{"compound": "RbNa2As", "space_group": "Pmmn", "method": "HSE06", "heat of formation [eV per atom]": -0.4}